## TiN(100) (clean surface), reaction MoCp2H2 → MoH2(C5H5)* + C5H5* (MoCp2H2 = bis(cyclopentadienyl)dihydridomolybdenum) at a full inhibitor layer of aniline (bound by aniline → C6H6N* + ½ H2; 4.5 per nm²), 1.78 nm² cell
optB88-vdW//r2SCAN+rVV10 results
remark: not checked against measurements; from a constrained structure, not a true saddle; its electronic state is in doubt; the inhibitors move aside, over an unknown barrier
activation barrier relative to the adsorbed state: 4.46 eV

## α-cristobalite SiO2(101) with 4.9 single silanols per nm², reaction O-H* + SiH3(NMe2) → O-SiH3* + HNMe2 (first ligand exchange), 1.63 nm² cell
rev-vdW-DF2//r2SCAN+rVV10 results
remark: r2SCAN+rVV10 missed its lab check on barriers
activation energy Ea measured from the adsorbed state: 0.27 eV
TS energy relative to isolated reactants: -0.45 eV
reverse energy barrier from the product state before desorption: 0.77 eV
effective activation barrier E_eff (maximum height of any state above any preceding state, desorption included): 0.70 eV

## amorphous Al2O3 with 7.2 OH/nm², reaction nPrCOOH → C4H7O2* + H* (by O-H scission; nPrCOOH = butanoic acid), 1.11 nm² cell
HSE06-D3(BJ)//r2SCAN+rVV10 results
remark: r2SCAN+rVV10 missed its lab check on barriers; one patch of a glass that a learned potential made; the slab has a lower form
activation barrier relative to the adsorbed state: 0.39 eV
ETS relative to the separated reactants: -1.11 eV

## adsorbate-free Si-terminated Ge(001) surface with 2×1 periodicity, reaction SiH3CH3(g) → SiH2CH3* + H* (dissociative adsorption) at the two atoms of one dimer (bare Si and bare Si), 2.56 nm² cell
HSE06-D3(BJ)//r2SCAN+rVV10 results
remark: r2SCAN+rVV10 missed its lab check on barriers
Ea from the adsorbed state: 0.31 eV
ETS relative to separated reactants: -0.40 eV
activation energy of the reverse reaction: 2.00 eV
maximum uphill energy along the reaction pathway, from any state to any later one: 0.31 eV

## clean Si(001)-(2×1), reaction Ge2H6(g) → Ge2H5* + H* (dissociative adsorption) at the two atoms of one dimer (bare Si and bare Si), 2.36 nm² cell
rev-vdW-DF2//r2SCAN+rVV10 results
remark: r2SCAN+rVV10 missed its lab check on barriers
Ea from the adsorbed state: 0.32 eV
ETS relative to separated reactants: -0.36 eV
activation energy of the reverse reaction: 2.19 eV
maximum uphill energy along the reaction pathway, from any state to any later one: 0.32 eV

## amorphous HfO2 with 6.7 OH/nm², reaction O-H* + MoO2Br2 → O-MoO2Br* + HBr, 1.19 nm² cell
rev-vdW-DF2//r2SCAN+rVV10 results
remark: r2SCAN+rVV10 missed its lab check on barriers; one patch of a glass that a learned potential made
activation barrier relative to the adsorbed state: 0.81 eV
ETS relative to the separated reactants: -0.75 eV

## β-Si3N4(0001) with 6.0 OH and 6.0 NH per nm², carrying the product of O-H* + Ru(tmm)(CO)3 → O-Ru(CO)3(tmm·H)*, reaction Ru(CO)3(tmm·H)* + H2 → Ru(CO)2(tmm·H)(H2)* + CO, 1.50 nm² cell
HSE06-D3(BJ)//r2SCAN+rVV10 results
remark: not checked against measurements; a lower path may exist; the ligand could probably leave far faster unaided; the slab has a lower form
activation barrier relative to the adsorbed state: 1.06 eV
ETS relative to the separated reactants: 0.97 eV

## H/Ge(110) at a coverage of one H on every top-layer Ge atom, etch step (*Ge)(*GeH)2GeH + MeOH(g) → (*Ge)(*GeH)2Ge(OCH3) + H2(g) (MeOH replacing H), 1.36 nm² cell
HSE06-D3(BJ)//r2SCAN+rVV10 results
remark: r2SCAN+rVV10 missed its lab check on barriers
Ea (from the adsorbed state): 1.81 eV
TS energy relative to isolated reactants: 1.60 eV
backward activation energy Ea,b (adsorbed products as reference): 1.68 eV
ΔE_overall (maximum of later-state minus earlier-state energy, incl. desorption): 1.81 eV

## hydroxylated rutile SnO2 (110) surface with terminal and bridging OH densities of 4.7 and 4.7 nm⁻² respectively, reaction O-H* + SnCl4 → O-SnCl3* + HCl (first ligand exchange), 1.29 nm² cell
ωB97M-V//r2SCAN+rVV10 results
remark: r2SCAN+rVV10 missed its lab check on barriers; a higher saddle may lie on the way; no saddle was found; sensitive to the slab's thickness
Ea from the adsorbed state: 1.22 eV
ΔE‡_overall, largest rise from any state to a subsequent one, desorption step included: 1.22 eV

## otherwise H-covered 4H-SiC(0001), reaction B(CH3)3(g) → B(CH3)2* + CH3* (dissociative adsorption) at two neighbouring top atoms (bare Si and bare Si), 0.98 nm² cell
r2SCAN+rVV10 results
remark: this method missed its lab check on barriers; a spin crossing wasn't calculated
Ea from the adsorbed state: 0.10 eV
activation energy of the reverse reaction: 1.98 eV
maximum uphill energy along the reaction pathway, from any state to any later one: 0.10 eV

## hydroxylated monoclinic ZrO2(-111) facet bearing 4.5 bridging OH groups per square nanometer, reaction HfI4 → HfI3* + I*, 1.33 nm² cell
ωB97M-V//r2SCAN+rVV10 results
remark: r2SCAN+rVV10 missed its lab check on barriers; includes a rearrangement of the surface
activation barrier relative to the adsorbed state: 0.51 eV

## H-covered InP(001)-2×2, reaction Ga(CH3)3(g) + H* → Ga(CH3)2* + CH4(g) (exchange with a surface group; the molecule's C atom bonds to the surface group's H atom, and the rest of the molecule stays on the surface) at a surface P atom, one H on each dimer, 1.39 nm² cell
HSE06-D3(BJ)//r2SCAN+rVV10 results
remark: not checked against measurements
Ea from the adsorbed state: 1.01 eV
ETS relative to separated reactants: -0.10 eV
energy barrier of the reverse surface reaction, from adsorbed products: 1.30 eV